Simulation summary

NbSnSe3S [Pm] was studied in DFT-LDA (remark: doubtful: it includes the strain energy of another functional's geometry), where its mixing energy relative to NbSnS4 and NbSnSe4 in the P2/m structure equals -3.026 meV/atom.